First-principles data

ordered Cd0.5Hg0.5O (Pmmn) by r2SCAN+D3(BJ) (remark: doubtful: two programs disagree under rev-vdW-DF2) -> energy of mixing from HgO and CdO in the Pnma structure 67.55 meV/atom
CdHg3O4 (Pm) by rev-vdW-DF2 (remark: doubtful: the cell and its end members may not have kept one structure) -> energy of mixing from HgO and CdO in the Pnma structure 35.91 meV/atom